First-principles data

Task: estimate the r2SCAN result for c-Zr3N4 (space group I-43d) (-1% biaxial strain in the (001) plane).
Answer: strain energy 3.021 meV per atom and ⟨σ∥⟩ (tension positive) -4.486 GPa

Q: What does PET-OMAD-S (machine-learned potential) give for NiTi (space group P21/m, monoclinic) (-2% [100] uniaxial strain)?
A: The strain energy is 1.910 meV per atom and the uniaxial stress σ (positive in tension) is -2.157 GPa.

Q: What does r2SCAN give for ScAlN2 (space group R-3m, rhombohedral) (+2.25% [1-100]/[11-20] shear strain)?
A: The strain energy is 2.769 meV per atom and the shear stress τ is 4.011 GPa.

Q: What does r2SCAN+SOC give for SrCuTeF (space group P4/nmm) (+1.2% uniaxial strain along [100])?
A: The strain energy is 0.797 meV per atom and the uniaxial stress σ (positive in tension) is 1.024 GPa.

Task: estimate the r2SCAN+D3(BJ)-ATM result for Zn3MoO6 (space group R3, rhombohedral) (biaxially strained by +2% in the (0001) plane).
Answer: strain energy 7.284 meV per atom and ⟨σ∥⟩ (tension positive) 4.834 GPa

Q: What does MACE-MPA-0 (machine-learned potential) give for Na3AuO (space group Pm-3m) (+2% biaxial strain in the (001) plane)?
A: The strain energy is 3.571 meV per atom and the ⟨σ∥⟩ (tension positive) is 1.365 GPa.

Q: What does r2SCAN give for Rb2LiRhBr6 (space group P-3m1, trigonal) (+3% [11-20] uniaxial strain)?
A: The strain energy is 1.793 meV per atom and the uniaxial stress σ (positive in tension) is 0.598 GPa.

Task: estimate the r2SCAN+rVV10 result for HfTiRuPtSb2 (space group Cc, monoclinic) (+1.6% [010] uniaxial strain).
Answer: strain energy 2.848 meV per atom and uniaxial stress σ (positive in tension) 2.872 GPa

Task: estimate the PBEsol result for InAl2NAs2 (space group P3m1, trigonal) (biaxially strained by -0.5% in the (0001) plane).
Answer: strain energy 0.573 meV per atom and ⟨σ∥⟩ (tension positive) -0.869 GPa

Q: What does r2SCAN give for wurtzite BeSe (biaxially strained by -1.5% in the (11-20) plane)?
A: The strain energy is 4.637 meV per atom and the ⟨σ∥⟩ (tension positive) is -2.847 GPa.

Task: estimate the PBEsol result for In3AlAs4 (space group R3m, rhombohedral) (+1.6% [11-20] uniaxial strain).
Answer: strain energy 1.587 meV per atom and uniaxial stress σ (positive in tension) 1.195 GPa

Q: What does r2SCAN give for Na2LiTaS4 (space group P-42m, tetragonal) (-2% [100] uniaxial strain)?
A: The strain energy is 1.186 meV per atom and the uniaxial stress σ (positive in tension) is -0.536 GPa.

Q: What does PET-OMAD-S (machine-learned potential) give for MgCdSSe (space group P3m1, trigonal) (-1.5% (0001) biaxial strain, out-of-plane dimension fixed)?
A: The strain energy is 4.327 meV per atom and the ⟨σ∥⟩ (tension positive) is -1.889 GPa.

Q: What does MACE-MPA-0 (machine-learned potential) give for KSeO2F (space group P21/m) (+0.8% uniaxial strain along [100])?
A: The strain energy is 0.135 meV per atom and the uniaxial stress σ (positive in tension) is 0.273 GPa.

Q: What does r2SCAN give for AgCuAl2O4 (space group P-6m2, hexagonal) (+1% (0001) biaxial strain, out-of-plane dimension fixed)?
A: The strain energy is 2.334 meV per atom and the ⟨σ∥⟩ (tension positive) is 3.901 GPa.

Task: estimate the r2SCAN+D3(BJ) result for Sb2S2Se (space group R-3m, rhombohedral) (biaxially strained by -0.75% in the (0001) plane) (remark: doubtful).
Answer: strain energy 0.944 meV per atom